Calculated properties

- AuPdBa$_{2}$ (Fm$\bar{3}$m, No. 225), face: (1 0 0): r2SCAN surface energy of the lowest termination of (100) 0.49 J/m²